compound	case	method	remark	result
amorphous In-Ga-Zn oxide (In:Ga:Zn = 4:1:1)	O atom (of a hydroxyl; neighbours In at 2.20 Å (which has 6 O), In at 2.32 Å (6 O); H at 0.980 Å; 0.98 Å from the defect) at interstitial H (charge -1; as a hydroxyl; nearest metals In at 2.5 Å, In at 2.7 Å, In at 2.8 Å, In at 3.2 Å and In at 3.3 Å)	HSE06 ΔSCF on r2SCAN geometries	a learned potential made the glass; metals trap two of the electrons, and in HSE06 such forms are almost never as stable as charge +1; includes a lasting rearrangement of the glass; without the cell's charged background, about 0.2 eV higher per unit of positive charge	core-level O 1s binding-energy shift (relative to its element's mean in the defect-free film) 0.46 eV
m-hafnium(IV) oxide	S–H complex ($\mathrm{S_{O}}$–$\mathrm{H_{i}}$), O site, CN = 3 (Hf), d$_{avg}$ = 2.08 Å, M = 1 μB (q = 0), 0 μB (q = -1)	HISS	one charge is never the lowest (negative U)	mass-weighted displacement ΔQ between the charge states (0/-1) 4.34 amu^½ Å; largest displacement of an atom between the charge states (0/-1) 0.57 Å